| crystal | case | theory | remark | electronic energy of the triplet relative to the singlet [eV] |
|---|---|---|---|---|
| gaseous VCl3(NiPr2)⁺ | singlet, cation of: trichloro(diisopropylamido)vanadium | PBE0-D3(BJ)//ωB97X-D3(BJ) | the ion is at best metastable | 0.48 |